Simulation summary

Task: estimate the optB88-vdW result for Mo3WO8 (Pm-3m) (remark: doubtful: the cell and its end members may not have kept one structure).
Answer: enthalpy of mixing ΔH_mix from the Fm-3m end members MoO2 and WO2 -10.88 meV/atom

Q: What does DFT-PBEsol give for MoWO4 (P4/mmm) (remark: doubtful: the cell and its end members may not have kept one structure)?
A: The enthalpy of mixing ΔH_mix from the Fm-3m end members MoO2 and WO2 is -58.58 meV/atom.